Computed values

Task: estimate the r2SCAN result for molybdic oxide (space group Pm-3m) (lattice fixed to that of ReO3) (remark: doubtful: two programs disagree under PBEsol).
Answer: elastic stiffness c11 641.7 GPa, Poisson's ratio from the Hill-averaged bulk and shear moduli 0.287 and longitudinal sound velocity vl (polycrystalline) 9.713 km s⁻¹

Task: estimate the PBE result for Pb2K2PSb (space group P3m1) (lattice fixed to that of K2Sn2PSb) (remark: doubtful).
Answer: elastic stiffness c11 20.67 GPa, elastic stiffness c12 46.23 GPa, elastic stiffness c13 16.93 GPa, elastic stiffness c33 29.72 GPa and elastic stiffness c44 12.10 GPa

Task: estimate the PBE result for YAgO2 (space group R-3m) (remark: doubtful: the cell is unstable against strain in DFT).
Answer: elastic stiffness c11 212.9 GPa, elastic stiffness c12 89.77 GPa, elastic stiffness c13 62.58 GPa, elastic stiffness c33 107.1 GPa and elastic stiffness c44 -12.08 GPa

Task: estimate the SevenNet-0 (machine-learned potential) result for Sc (space group Im-3m).
Answer: elastic stiffness c11 39.02 GPa, elastic stiffness c12 43.29 GPa and elastic stiffness c44 12.44 GPa

Q: What does PET-OMat-S (machine-learned potential) give for CuCoS2 (space group R-3m)?
A: The elastic stiffness c11 is 161.6 GPa, the elastic stiffness c12 is 101.5 GPa, the elastic stiffness c13 is 91.45 GPa, the elastic stiffness c33 is 163.2 GPa and the elastic stiffness c44 is -4.95 GPa.

Task: estimate the PET-MAD-S 1.6 (machine-learned potential) result for Co2NBr (space group P-4m2).
Answer: elastic stiffness c11 181.9 GPa, elastic stiffness c12 35.43 GPa, elastic stiffness c13 69.84 GPa, elastic stiffness c33 194.0 GPa and elastic stiffness c44 -3.06 GPa

Q: What does PET-OMAD-S (machine-learned potential) give for Na4Rh2HgSi (space group R3m)?
A: The elastic stiffness c11 is 58.91 GPa, the elastic stiffness c12 is 84.19 GPa, the elastic stiffness c13 is 26.03 GPa, the elastic stiffness c33 is 39.89 GPa and the elastic stiffness c44 is 11.84 GPa.

Q: What does MACE-MPA-0 (machine-learned potential) give for Ti4Cu5Ni (space group P4/mmm)?
A: The elastic stiffness c11 is 132.9 GPa, the elastic stiffness c12 is 137.9 GPa, the elastic stiffness c13 is 116.4 GPa, the elastic stiffness c33 is 131.6 GPa and the elastic stiffness c44 is 67.49 GPa.

Q: What does MACE-MPA-0 (machine-learned potential) give for BiLiO2 (space group R-3m) (remark: doubtful: the cell is unstable against strain in DFT)?
A: The elastic stiffness c11 is 142.7 GPa, the elastic stiffness c12 is 79.05 GPa, the elastic stiffness c13 is 27.62 GPa, the elastic stiffness c33 is 91.73 GPa and the elastic stiffness c44 is 16.26 GPa.

Task: estimate the PBEsol result for KZrPBr2 (space group P-6m2).
Answer: elastic stiffness c11 56.05 GPa, elastic stiffness c12 55.64 GPa, elastic stiffness c13 15.79 GPa, elastic stiffness c33 66.85 GPa and elastic stiffness c44 16.51 GPa

Q: What does MACE-MPA-0 (machine-learned potential) give for NbYSe4 (space group P-4m2) (remark: doubtful)?
A: The elastic stiffness c11 is 73.14 GPa, the elastic stiffness c12 is 62.56 GPa, the elastic stiffness c13 is 54.97 GPa, the elastic stiffness c33 is 140.8 GPa and the elastic stiffness c44 is 4.74 GPa.

Task: estimate the MACE-MPA-0 (machine-learned potential) result for AgNa7O4 (space group R-3m).
Answer: elastic stiffness c11 42.45 GPa, elastic stiffness c12 30.80 GPa, elastic stiffness c13 25.30 GPa, elastic stiffness c33 48.38 GPa and elastic stiffness c44 -0.61 GPa

Task: estimate the PET-MAD-S 1.6 (machine-learned potential) result for AgCuCl2 (space group R-3m).
Answer: elastic stiffness c11 33.05 GPa, elastic stiffness c12 80.10 GPa, elastic stiffness c13 53.58 GPa, elastic stiffness c33 78.84 GPa and elastic stiffness c44 3.74 GPa

Task: estimate the SevenNet-0 (machine-learned potential) result for AuInO (space group P4/mmm) (remark: doubtful: it relaxed to a cell whose proportions differ from the given one's by over 8%).
Answer: elastic stiffness c11 112.8 GPa, elastic stiffness c12 119.2 GPa, elastic stiffness c13 58.25 GPa, elastic stiffness c33 141.2 GPa and elastic stiffness c44 5.83 GPa

Q: What does PBEsol give for PZT 50/50 (space group Fm-3m) (remark: doubtful: the cell is unstable against strain in DFT)?
A: The elastic stiffness c11 is 322.2 GPa, the elastic stiffness c12 is 109.6 GPa and the elastic stiffness c44 is -32.63 GPa.

Task: estimate the SevenNet-l3i5 (machine-learned potential) result for SnCd6AlZr10 (space group P-31m).
Answer: elastic stiffness c11 120.1 GPa, elastic stiffness c12 97.85 GPa, elastic stiffness c13 62.62 GPa, elastic stiffness c33 160.8 GPa and elastic stiffness c44 -3.45 GPa

Task: estimate the PET-OMat-S (machine-learned potential) result for YScO3 (space group P3m1) (remark: doubtful: the cell is unstable against strain in DFT).
Answer: elastic stiffness c11 241.1 GPa, elastic stiffness c12 148.1 GPa, elastic stiffness c13 90.72 GPa, elastic stiffness c33 149.6 GPa and elastic stiffness c44 68.75 GPa

Task: estimate the PBEsol result for Lu2CH2 (space group I-4m2) (remark: doubtful: the cell is unstable against strain in DFT).
Answer: elastic stiffness c11 90.97 GPa, elastic stiffness c12 26.53 GPa, elastic stiffness c13 39.65 GPa, elastic stiffness c33 102.8 GPa and elastic stiffness c44 -26.84 GPa

Task: estimate the PET-OMat-S (machine-learned potential) result for Ca2FeTaO6 (space group P4/mmm).
Answer: elastic stiffness c11 345.4 GPa, elastic stiffness c12 77.80 GPa, elastic stiffness c13 80.15 GPa, elastic stiffness c33 267.6 GPa and elastic stiffness c44 -1157 GPa

Q: What does MACE-MPA-0 (machine-learned potential) give for AlTa (space group P4/mmm) (lattice fixed to that of VAl)?
A: The elastic stiffness c11 is 519.8 GPa, the elastic stiffness c12 is 144.3 GPa, the elastic stiffness c13 is 200.8 GPa, the elastic stiffness c33 is 394.4 GPa and the elastic stiffness c44 is 144.4 GPa.

Task: estimate the MACE-MPA-0 (machine-learned potential) result for hafnium germanate (space group P-4m2) (remark: doubtful: the cell is unstable against strain in DFT).
Answer: elastic stiffness c11 271.6 GPa, elastic stiffness c12 268.9 GPa, elastic stiffness c13 64.08 GPa, elastic stiffness c33 162.6 GPa and elastic stiffness c44 -293.4 GPa

Q: What does EAM (force field) give for PdNi (space group Pm-3m) (remark: doubtful: the cell is unstable against strain in DFT)?
A: The elastic stiffness c11 is 129.5 GPa, the elastic stiffness c12 is 147.5 GPa and the elastic stiffness c44 is 84.88 GPa.

Q: What does PET-OMAD-S (machine-learned potential) give for Ge3Hf3N8 (space group R3)?
A: The elastic stiffness c11 is 194.5 GPa, the elastic stiffness c12 is 105.2 GPa, the elastic stiffness c13 is 121.7 GPa, the elastic stiffness c33 is 276.3 GPa and the elastic stiffness c44 is 39.16 GPa.

Task: estimate the PET-MAD-S 1.6 (machine-learned potential) result for InBN2 (space group R3m).
Answer: elastic stiffness c11 -85.17 GPa, elastic stiffness c12 456.4 GPa, elastic stiffness c13 122.3 GPa, elastic stiffness c33 555.3 GPa and elastic stiffness c44 49.54 GPa

Task: estimate the SevenNet-l3i5 (machine-learned potential) result for NiW2 (space group Fm-3m) (remark: doubtful: the cell is unstable against strain in DFT).
Answer: elastic stiffness c11 202.7 GPa, elastic stiffness c12 240.0 GPa and elastic stiffness c44 11.97 GPa

Q: What does PET-OMat-S (machine-learned potential) give for PbZnS2 (space group P3m1)?
A: The elastic stiffness c11 is 65.88 GPa, the elastic stiffness c12 is 26.88 GPa, the elastic stiffness c13 is 19.20 GPa, the elastic stiffness c33 is 46.48 GPa and the elastic stiffness c44 is -12.89 GPa.

Task: estimate the SevenNet-l3i5 (machine-learned potential) result for Nb2Se5 (space group I4/mmm).
Answer: elastic stiffness c11 52.95 GPa, elastic stiffness c12 55.29 GPa, elastic stiffness c13 31.54 GPa, elastic stiffness c33 44.51 GPa and elastic stiffness c44 5.90 GPa

Q: What does PET-OMAD-S (machine-learned potential) give for Zr5SiN8 (space group R-3m)?
A: The elastic stiffness c11 is 306.8 GPa, the elastic stiffness c12 is 201.9 GPa, the elastic stiffness c13 is 143.9 GPa, the elastic stiffness c33 is 293.2 GPa and the elastic stiffness c44 is -14.74 GPa.

Task: estimate the MACE-MPA-0 (machine-learned potential) result for aluminium niobate (space group P-4m2).
Answer: elastic stiffness c11 332.0 GPa, elastic stiffness c12 256.9 GPa, elastic stiffness c13 78.19 GPa, elastic stiffness c33 265.2 GPa and elastic stiffness c44 -425.4 GPa

Task: estimate the SevenNet-l3i5 (machine-learned potential) result for PbCdTe2 (space group P3m1).
Answer: elastic stiffness c11 35.30 GPa, elastic stiffness c12 21.53 GPa, elastic stiffness c13 20.47 GPa, elastic stiffness c33 44.29 GPa and elastic stiffness c44 0.34 GPa

Q: What does MACE-MPA-0 (machine-learned potential) give for face-centered cubic tantalum metal (remark: doubtful: the cell is unstable against strain in DFT)?
A: The elastic stiffness c11 is 85.88 GPa, the elastic stiffness c12 is 230.7 GPa and the elastic stiffness c44 is -9.10 GPa.

Q: What does PBE+D3(BJ) give for Zn3In2Te6 (space group P3m1) (remark: doubtful)?
A: The elastic stiffness c11 is 44.86 GPa, the elastic stiffness c12 is 49.51 GPa, the elastic stiffness c13 is 26.48 GPa, the elastic stiffness c33 is 71.39 GPa and the elastic stiffness c44 is 9.17 GPa.